Calculated properties

[r²SCAN] AgPdRhO4 in Imma, T = 300 K: median heat-carrier MFP = 13 nm, median group velocity of heat-carrying phonons = 2.2 km s⁻¹, median phonon scattering time for heat-carrying modes = 6.0 ps
[r²SCAN] Bi2O3 in P21/c, T = 300 K: median heat-carrier MFP = 12 nm, median group velocity of heat-carrying phonons = 1.5 km s⁻¹, median phonon scattering time for heat-carrying modes = 7.7 ps
[r²SCAN] Sr4PtTi3O12 in P4/m, at 300 K: median heat-carrier MFP = 2.4 nm, median group velocity of heat-carrying phonons = 3.1 km s⁻¹, median phonon scattering time for heat-carrying modes = 0.77 ps
[r2SCAN+U+rVV10] TiOCl in Pmmn, T = 300 K: median heat-carrier MFP = 25 nm, median group velocity of heat-carrying phonons = 3.4 km s⁻¹, median phonon scattering time for heat-carrying modes = 7.2 ps
[r²SCAN] CuGaCr4S8 in F-43m, at 600 K: median heat-carrier MFP = 88 nm, median group velocity of heat-carrying phonons = 3.2 km s⁻¹, median phonon scattering time for heat-carrying modes = 26 ps
[r²SCAN] LaY7O12 in C2/c, T = 300 K: median heat-carrier MFP = 110 nm, median group velocity of heat-carrying phonons = 3.2 km s⁻¹, median phonon scattering time for heat-carrying modes = 29 ps
[r2SCAN+rVV10] BaLaAgTe3 in Cmcm, T = 300 K: median heat-carrier MFP = 14 nm, median group velocity of heat-carrying phonons = 1.6 km s⁻¹, median phonon scattering time for heat-carrying modes = 8.7 ps
[r²SCAN] Na2SrV4O12 in P4/nbm, at 300 K: median heat-carrier MFP = 12 nm, median group velocity of heat-carrying phonons = 2.4 km s⁻¹, median phonon scattering time for heat-carrying modes = 5.4 ps
[r²SCAN] Zr3Cu in P4/mmm, T = 300 K: median heat-carrier MFP = 4.9 nm, median group velocity of heat-carrying phonons = 2.4 km s⁻¹, median phonon scattering time for heat-carrying modes = 2.1 ps
[r2SCAN+U] CaCrP2O7 in P-1, T = 300 K: median heat-carrier MFP = 16 nm, median group velocity of heat-carrying phonons = 3.2 km s⁻¹, median phonon scattering time for heat-carrying modes = 4.5 ps
[r2SCAN+rVV10] VSb3Se8 in R-3m, at 600 K: median heat-carrier MFP = 28 nm, median group velocity of heat-carrying phonons = 2.3 km s⁻¹, median phonon scattering time for heat-carrying modes = 11 ps
[r2SCAN+U] FeSO3 in R-3, at 300 K: median heat-carrier MFP = 21 nm, median group velocity of heat-carrying phonons = 2.9 km s⁻¹, median phonon scattering time for heat-carrying modes = 5.8 ps
[r2SCAN+rVV10] NaAcPo2 in R-3m, T = 300 K: median heat-carrier MFP = 18 nm, median group velocity of heat-carrying phonons = 1.1 km s⁻¹, median phonon scattering time for heat-carrying modes = 16 ps
[r²SCAN] BaV2SiO8 in P-3, T = 300 K: median heat-carrier MFP = 3.1 nm, median group velocity of heat-carrying phonons = 2.6 km s⁻¹, median phonon scattering time for heat-carrying modes = 1.2 ps
[r2SCAN+U] SmCrO3 in Pnma, T = 300 K: median heat-carrier MFP = 99 nm, median group velocity of heat-carrying phonons = 3.3 km s⁻¹, median phonon scattering time for heat-carrying modes = 27 ps
[r2SCAN+U] CrNbO4 in I41md, T = 600 K: median heat-carrier MFP = 12 nm, median group velocity of heat-carrying phonons = 3.9 km s⁻¹, median phonon scattering time for heat-carrying modes = 2.2 ps
[r2SCAN+rVV10] BaZnMnTe3 in Cmcm, at 300 K: median heat-carrier MFP = 6.1 nm, median group velocity of heat-carrying phonons = 1.4 km s⁻¹, median phonon scattering time for heat-carrying modes = 4.5 ps
[r²SCAN] InGeNbO6 in P42nm, at 300 K: median heat-carrier MFP = 46 nm, median group velocity of heat-carrying phonons = 3.5 km s⁻¹, median phonon scattering time for heat-carrying modes = 11 ps
[r2SCAN+rVV10] Ba2SrB2S6 in C2/m, T = 300 K: median heat-carrier MFP = 19 nm, median group velocity of heat-carrying phonons = 2.3 km s⁻¹, median phonon scattering time for heat-carrying modes = 7.0 ps
[r2SCAN+rVV10] ZnCl2 in I-42d, at 300 K: median heat-carrier MFP = 10 nm, median group velocity of heat-carrying phonons = 1.6 km s⁻¹, median phonon scattering time for heat-carrying modes = 5.4 ps
[r²SCAN] scheelite-type ErVO4, T = 600 K: median heat-carrier MFP = 14 nm, median group velocity of heat-carrying phonons = 2.9 km s⁻¹, median phonon scattering time for heat-carrying modes = 4.0 ps
[r²SCAN] Sc4N2S3 in C2/m, T = 300 K: median heat-carrier MFP = 37 nm, median group velocity of heat-carrying phonons = 3.7 km s⁻¹, median phonon scattering time for heat-carrying modes = 8.8 ps
[r²SCAN] Tm6UO12 in R-3, T = 600 K: median heat-carrier MFP = 27 nm, median group velocity of heat-carrying phonons = 2.6 km s⁻¹, median phonon scattering time for heat-carrying modes = 8.4 ps
[r2SCAN+U] alpha-FeSO4 in Cmcm, at 600 K: median heat-carrier MFP = 6.3 nm, median group velocity of heat-carrying phonons = 2.9 km s⁻¹, median phonon scattering time for heat-carrying modes = 2.1 ps